Calculated properties

| Formula | Space group | System | Functional | Result |
|---|---|---|---|---|
| Pd3Sb | P63/m | - | r²SCAN | mean atomic volume 16.4 A^3/atom |
| RbTlBr2 | R-3m | - | r2SCAN+rVV10 | E_f -1.45 eV atom⁻¹ |
| AlTl2NaF6 | Fm-3m | - | r²SCAN | compression modulus 53 GPa |
| Al2LiRbSe4 | P31 | - | HSEsol | magnetization M 0.00 Bohr magnetons per atom |
| CuHfSi2 | P4/nmm | - | GGA-PBE | mean atomic volume 15.3 A^3/atom |
| Hf6PoTe2 | P63/mcm | - | r²SCAN | mean atomic volume 23.9 A^3/atom |
| CaO7H12 | P1 | - | the learned potential PET-MAD, at its own relaxed structure and not DFT's | volume V after geometry optimisation with a machine-learned force field 8.78 A^3/atom; formation energy from a machine learning potential at its own optimized geometries -1.261 eV atom⁻¹; energy relative to competing phases from a machine-learning potential at its own optimized geometries 29 meV atom⁻¹ |
| cesium tetrabromopalladate(II) | Cmce | species: Br, start: crystal | r²SCAN | ΔE for Br(s) release 0.82 eV per Br atom; first-step mass loss due to Br release 23.1 % |
| PtTbSi | Pnma | - | GGA-PBE | E_f -1.18 eV atom⁻¹ |
| SnAu2Cs2S4 | Fddd | - | HSEsol | calculated VBM–CBM gap 3.06 eV |
| MnCa2PCl3 | P3m1 | - | r2SCAN+rVV10 | maximum local magnetic moment 3.84 μ_B; magnetization 0.00 T; energy change from FM to the most stable non-FM ordering -401 meV per magnetic atom |
| cesium chromium tribromide | C2/c | - | r2SCAN+U+rVV10 | calculated density 4.47 g/cm3; energy relative to competing phases -35 meV atom⁻¹ |
| Rb3CsSe2 | Pmc21 | - | r2SCAN+rVV10 | calculated density 3.89 g/cm3; energy relative to competing phases 2 meV atom⁻¹; cohesion energy 2.73 eV atom⁻¹ |
| CoMnO4H | P21 | - | r2SCAN+rVV10 | calculated density 5.48 g/cm3; energy relative to competing phases 25 meV atom⁻¹; cohesion energy 4.77 eV atom⁻¹ |
| double perovskite WFeCa2O6 | - | - | r²SCAN | E_f -2.66 eV atom⁻¹ |
| PdCs2ClF3 | Amm2 | - | r²SCAN | mean atomic volume 26.2 A^3/atom |